First-principles data

crystal & case & method & remark & ΔE_des of the etch product [eV] \\
\hline
InF3 (01-12) & reaction In(acac)* + 2 F* → In vacancy + InF2(acac)(g) at a top In atom (originally bonded to 6 F), simulation cell with a 1.17 nm² cross-section parallel to the surface & RPBE//r2SCAN+rVV10 & not checked against measurements & 2.34 \\
clean In2O3(111) surface of the bixbyite phase & reaction InCl3(N2H4)* + 3 H* (on O) → In vacancy holding 3 H + InCl3(N2H4)(g) at a top In atom (originally bonded to 5 O), simulation cell with a 1.78 nm² cross-section parallel to the surface & RPBE//r2SCAN+rVV10 & not checked against measurements; a state may be metastable; the last uptake includes an O atom's return to its site & 1.07 \\
GaF3(01-12) with one added GaF3 unit & reaction Ga(hfac)* + 2 F* → GaF2(hfac)(g) at the added Ga atom (originally bonded to 6 F), 2.01 nm² cell & ωB97M-V//r2SCAN+rVV10 & not checked against measurements & 2.55 \\
amorphous Al2O3 surface with an F coverage of 7.2 nm⁻² & reaction AlH* + 2 F* → Al vacancy + AlHF2(g) at a top Al atom (originally bonded to 2 O and 2 F), simulation cell with a 1.11 nm² cross-section parallel to the surface & ωB97M-V//r2SCAN+rVV10 & not checked against measurements; one patch of a glass that a learned potential made; the surface is metastable, as it has a lower form & 2.97 \\
CoCl2 (10-14) & reaction Co(THF)* + 2 Cl* → Co vacancy + CoCl2(THF)(g) at a top Co atom (originally bonded to 5 Cl), simulation cell with a 1.49 nm² cross-section parallel to the surface & r2SCAN+rVV10 & not checked against measurements & 2.81 \\
LaCl3 (10-10) & reaction La(NH3)* + 3 Cl* → La vacancy + LaCl3(NH3)(g) at a top La atom (originally bonded to 8 Cl), simulation cell with a 1.96 nm² cross-section parallel to the surface & rev-vdW-DF2//r2SCAN+rVV10 & not checked against measurements & 4.44 \\
chlorinated monoclinic HfO2(-111), with 9.2 Cl per nm² & reaction Hf(OCH3)3* + Cl* → Hf vacancy + HfCl(OCH3)3(g) at a top Hf atom (originally bonded to 4 O and 3 Cl), 1.31 nm² cell & HSE06-D3(BJ)//r2SCAN+rVV10 & not checked against measurements; includes the strain of a crowded layer; may include a rearrangement of the surface & 3.29 \\
clean MgO(100) surface & reaction MgCl2(NH3)2* + 2 H* (on O) → Mg vacancy holding 2 H + MgCl2(NH3)2(g) at a top Mg atom (originally bonded to 5 O), simulation cell with a 1.41 nm² cross-section parallel to the surface & HSE06-D3(BJ)//r2SCAN+rVV10 & not checked against measurements; a state may be metastable & 2.81 \\